compound & symmetry & case & functional & remark & result \\
\hline
clean Cu(100) & - & ordered monolayer of the thiol C12H23F3S (R-SH → RS* + ½ H2, R = 12,12,12-trifluorododecyl), 4.51 molecules per nm², 2 per cell & rev-vdW-DF2 & without the metal adatoms that real thiolates bind & number of gauche torsions along the tails, N_g 0 per cell; average number of bonds anchoring the adsorbate to the surface 3 per molecule; average adsorbate–substrate bond length d(S–Cu) 2.31 Å \\
polar Pca2₁ phase of Hf0.5Zr0.5O2 with 6.25 cat.% Ni and compensating vacancies on 3.12% of O sites & - & stress-free, one quasi-random Hf15Zr15Ni2O62 cell, uniform polarization reversal with the polar and spacer layers swapping roles & r²SCAN+rVV10 & not checked against measurements & switching barrier E_b 54.3 meV per formula unit; energy of the switched state relative to the initial state, with the dopant sites unchanged 37.7 meV per formula unit; ½ΔP on switching, c-axis component 44.9 μC cm⁻² \\
4H-SiC & #186 & chromium dopant on a silicon site, 4H polytype, charge -2, spin 2, on the quasi-cubic site of Si, about C3v symmetry, nucleus: C with 3 Si at 1.83 Å and 1 Cr at 2.05 Å, 2.05 Å from the atom with the most spin & DD-PBE0 on HSE06 geometries & - & ¹³C Fermi contact term a -11.9 MHz; ¹³C anisotropic hyperfine parameter b (A∥ = a + 2b) -0.24 MHz; Voronoi spin population of the atom 0.001 electrons \\
amorphous InGaZnO4 of low density (5.53 g/cm³) & - & O atom (bonded to 2 In and 1 Zn at 1.90 to 2.07 Å), defect-free, quenched sample 8 & r²SCAN & such values missed their lab check; a learned potential made the glass & NQCC C_Q for ¹⁷O 5.22 MHz; EFG asymmetry parameter η 0.49 \\
In2O3 (amorphous) & - & O atom (bonded to 4 In; 3.05 Å from the defect) at an O vacancy (charge +2; the missing O was bonded to 3 In; nearest metals In at 2.5 Å, In at 2.7 Å, In at 2.8 Å, In at 2.9 Å and In at 3.6 Å) & HSE06 on r²SCAN geometries & such values missed their lab check; a learned potential made the glass & NQCC C_Q for ¹⁷O -1.35 MHz \\
gas-phase dissociative ionization e⁻ + Ru(PhEt)(cod) → Ru(PhEt)⁺ + cod + 2 e⁻ & - & PhEt: ethylbenzene, cod: 1,5-cyclooctadiene & PBE0-D3(BJ)//ωB97X-D3(BJ) & not checked against measurements & thermochemical onset at 0 K 9.77 eV \\
tetragonal (P42/nmc) ZrO2 with Mg on 9.38% of the cation sites and compensating vacancies on 4.69% of the O sites & - & stress-free, one quasi-random Zr29Mg3O61 cell & r²SCAN & not checked against measurements; the atoms moved further after the cell was relaxed, which leaves some stress & average ion-clamped dielectric constant ε_∞ 4.87 \\
aqueous [Fe(C3H6NO3)(H2O)4]²⁺ & - & octahedral, sextet, ligand bound by 1 alcohol O and 1 carboxyl O, protonated at amine N; ligand, in any protonation state: L-serinate & B3LYP-D4/C-PCM with 12 explicit outer waters & - & mean bond length from Fe to the ligand's alcohol O 1.884 Å; average Fe–O bond distance for coordinated carboxy groups 2.021 Å; Fe–water bond distance (avg.) 2.093 Å; number of hydrogen bonds accepted from the solute by outer-shell water molecules 9; number of H-bonds accepted by the solute from the outer waters 4 \\
m-ZrO2 & - & calcium-hydrogen pair (Ca_Zr–H_i), charge -1, C1 symmetry, local vibrational mode: the highest of 2, mainly a stretch of O-H & r²SCAN & rough, as the stretch pulls hard on its neighbours & Δω_harm (H→D at the defect) -871.1 cm^-1; harmonic frequency ratio r = ω(H)/ω(D) for deuterium substitution of the defect's hydrogen 1.372; harmonic isotopic shift on replacing ¹⁶O with ¹⁸O at a site 0.99 Å from the defect's H -11.0 cm^-1 \\
the gas-phase dissociation NiCl2 → NiCl + Cl & - & - & ωB97M-V//ωB97X-D3(BJ) & not checked against measurements; an electronic state is unsure & ΔE_diss(0 K) 3.74 eV \\
amorphous oxide with a metal composition of In:Ga:Zn = 1:3:6 & - & O atom (bonded to 2 In, 1 Ga and 1 Zn at 1.85 to 2.32 Å), defect-free, quenched sample 1 & r²SCAN with semicore states & such values missed their lab check; a learned potential made the glass & NQCC C_Q for ¹⁷O 2.26 MHz \\
CH2CC(ads) → CHCC(ads) + H(ads) on Si-terminated IrSi(011) (axes b < a < c) & - & - & rev-vdW-DF2 & not checked against measurements & ΔE_r (each adsorbed species calculated separately) 0.43 eV \\
NH2- and H-covered AlN(10-10), each outermost Al bearing one NH2 and each outermost N one H & - & reaction N-H* + Sn(NMe2)4 → N-Sn(NMe2)3* + HNMe2 (first ligand exchange), 0.93 nm² cell & r²SCAN+rVV10 & - & formed Sn-N bond length in the final state (FS) 2.16 Å \\
hydroxylated α-cristobalite SiO2(101) (4.9 OH/nm², single silanols) & - & etch step (*CH2)(*O)2SiF + HF(g) + NH3(g) → (*CH2)(*O)SiF2 + *OH + NH3(g) (HF breaking the Si-O back bond, with NH3 as the proton's relay; CH2 in place of one of the site's O neighbours), 1.63 nm² cell & HSE06-D3(BJ)//r²SCAN+rVV10 & r2SCAN+rVV10 missed its lab check on barriers; a lower adsorbed state, with the proton already passed, may exist & reaction barrier measured from the adsorbed initial state 1.16 eV \\
an isolated pair of neutral Ni and Tc atoms & - & lowest electronic state found, positive if the Tc end is positive & scalar-relativistic r²SCAN & - & dipole moment with the atoms 1.3 Å apart 2.26 D; dipole moment with the atoms 1.4 Å apart 2.25 D; dipole moment with the atoms 1.5 Å apart 2.05 D; dipole moment with the atoms 1.6 Å apart 1.14 D; dipole moment with the atoms 1.8 Å apart 0.92 D; dipole moment with the atoms 2 Å apart 0.80 D \\
Si(100)-2×1 fully covered by H–Si–Si–OH dimers with the same orientation along the row & - & (dimethylamino)trimethylsilane adsorbed, 1.18 nm² cell & r²SCAN+rVV10 & - & closest N···H contact, N of the molecule to H of the surface 1.60 Å \\
clean Mo(110) & - & ordered monolayer of the phosphonic acid C12H27O3P (R-PO(OH)2 → RPO3H* + ½ H2, R = dodecyl), 4.77 molecules per nm², 1 per cell & rev-vdW-DF2 & this kind of calculation missed its lab check & adlayer thickness from the outermost atom of the uncoated surface to that of the adsorbates, disregarding hydrogen 16.0 Å \\
perovskite SrTiO3 with 1 Ti replaced by Zr in a supercell of 4 formula units & - & (110) film clamped to the lattice of SrRuO3, space group P1, pseudocubic axes a ≤ b, single domain at 0 K and fixed strain & PBEsol & the same calculation in r2SCAN+rVV10 missed its lab check; a very soft mode makes the permittivity uncertain normal to the film; for one orientation of the dopants; the cell is polar, so this may be a frozen ferroelectric's response; omits the quantum motion that keeps real SrTiO3 non-polar & average total (electronic + ionic) dielectric constant 85.5; static relative permittivity along the film normal 110; static dielectric constant along a 86.6; static ε_r along b 101; total (ionic + electronic) dielectric constant in the c direction 68.9 \\
gas-phase reaction Al(N(CH3)2)2(EtCp) → AlH(N(CH3)2)(EtCp) + CH3NCH2 & - & - & optB88-vdW//PBE0-D3(BJ) & not checked against measurements & reaction enthalpy at 298 K 137.6 kJ/mol \\
amorphous indium zinc oxide with an atomic In:Zn ratio of 1:1 & - & O atom (neighbours Zn at 2.01 Å (which has 4 O), Zn at 2.03 Å (4 O), Zn at 2.09 Å (4 O), In at 2.24 Å (5 O); 2.35 Å from the defect) at interstitial H (charge 0; as H on metal; nearest metals Zn at 1.8 Å, Zn at 1.8 Å, Zn at 2.9 Å, Zn at 3.1 Å and In at 3.6 Å) & LAK on r²SCAN geometries & a learned potential made the glass; this form is never the stable one in HSE06 & s-orbital spin population in the atom's PAW sphere 0.007 electrons; p-electron spin moment of the atom within its PAW sphere 0.191 electrons \\
Cu_Al at the Σ3 (111)[1-10] STGB in CsCl-type RhAl & - & one solute atom per 0.61 nm² & RPBE & not checked against measurements; the fracture surfaces are metastable & Rice-Wang embrittlement energy per solute atom, signed negative for embrittlers and positive for cohesion enhancers, solute at its lowest-energy site on either fracture surface 0.47 eV \\
one Ca adatom on unsupported graphene with a tri-vacancy & - & - & rev-vdW-DF2 on r²SCAN+rVV10 geometries & the same calculation in r2SCAN+rVV10 missed its lab check & adsorption energy at the most stable site, relative to the isolated atom (positive = bound) 4.43 eV; energy at the penetration transition state, referenced to the free atom -2.37 eV; energy at the most stable site relative to an adatom on the pristine sheet -3.51 eV; transition-state energy of through-layer migration, adatom on the pristine layer as reference -1.45 eV \\
Cl replacing Si at the (110) twin boundary in NiSi with the MnP structure & - & one solute atom per 0.68 nm² & RPBE & not checked against measurements; the fracture surfaces are metastable & change in ideal work of separation per segregant atom, Rice-Wang thermodynamic model, segregant remaining at its as-fractured site (negative if embrittling) -2.89 eV \\
amorphous Si36O75H6 cell representing SiO2 with one OH per six silicon atoms & - & reaction Si-O + HCl → Si-Cl + H-O of one molecule with one Si-O bond, at one 1.59 Å bond picked as typical, with the attacked Si bonded to 4 O, and the leaving O to 2 Si at an angle of 172° to the bond & r²SCAN on r²SCAN+rVV10 geometries & the same calculation in r2SCAN+rVV10 missed its lab check on reaction energies; the glass is a bond-switching model; the attacked bond doesn't fully break & ΔE_r with respect to the isolated gas molecule and the empty glass host (exothermic if < 0) 1.38 eV \\
isolated neutral Li–Xe atom pair & - & lowest electronic state found, head-on collision, by centre-of-mass energy & scalar-relativistic ωB97M-V & not checked against measurements & minimum internuclear distance at a collision energy of 1000 eV 0.3426 Å; minimum internuclear distance at a collision energy of 3000 eV 0.2079 Å \\
shorted capacitor of monoclinic (P21/c) HfO2 (001) between Ti-ended TiN(111) electrodes & - & 8 cation planes thick, clamped to the polar phase's lattice, twofold axis a along the polar phase's long axis, rock-salt TiN strained to fit the film, abrupt single-domain model & PBEsol with a finer k-mesh on r²SCAN+rVV10 geometries & not checked against measurements & E(capacitor) − E(same capacitor, polar film) -14 meV per formula unit \\
zinc-blende GaAs & #216 & gold dopant on a gallium site, charge -2, no free-carrier scattering, 1e20 defects/cm³ & PBEsol (partly with r²SCAN force constants) + T-matrix and Boltzmann transport & the same calculation in r2SCAN missed its lab check on dopants that give free carriers; the defect's scattering is probably a little low; from a small supercell, whose images affect the defect strongly & κ_L (300 K, defect IFC perturbation only) 23.6 W/mK \\
reaction Ni(dmap)* → Ni(CH3N(CH3)CH2C(CH3)O)* + H* on Si-terminated NiSi2(111) & - & dmap: 1-dimethylamino-2-propoxide & RPBE//rev-vdW-DF2 & the barrier may be too low, as DFT didn't follow the whole path & activation barrier relative to the adsorbed reactant 1.53 eV \\
interstitial Cu in amorphous Ta3N5 & - & charge +1, Fermi level at mid-gap, mean over cells' lowest sites & r²SCAN+rVV10 on r²SCAN geometries & not checked against measurements; a learned potential made the glass & insertion energy relative to bulk Cu -0.64 eV; solution energy relative to a free copper atom -4.78 eV \\
AlN (wurtzite), In content 4.17% of cation sites & - & stress-free, one quasi-random Al46In2N48 cell & r²SCAN+rVV10 & - & average effective coordination number of Al 4.0; average length of bonds to Al 1.892 Å; average effective coordination number of In 4.0; average length of bonds to In 2.102 Å; average effective coordination number of N 3.9; average length of bonds to N 1.896 Å \\
substitutional fluorine impurity (F_O) in amorphous In-Ga-Zn-O of composition In:Ga:Zn = 2:1:3 & - & at an O site originally bonded to Zn at 1.88 Å, Zn at 1.92 Å, In at 2.04 Å & HSE06 & a learned potential made the glass; not checked against measurements; one site in one model & ΔE for filling V_O with ½F2 (q = 0 → +1, E_F = E_CBM, negative if favorable) -4.17 eV; ΔE for filling V_O with ½F2 (q = +2 → +1, E_F = E_CBM, negative if favorable) -4.39 eV \\
beta-Ga2O3 & C2/m & Ca on Ga's site, octahedral Ga site, charge -1, no free-carrier scattering, 1e20 defects/cm³ & r²SCAN + T-matrix and Boltzmann transport & this method missed its lab check on dopants that give free carriers; the defect's scattering is probably a little low; the longest shear waves are probably too slow & average rate of phonon scattering by defects at 1 THz from bond-stiffness changes alone 0.26 ns⁻¹ \\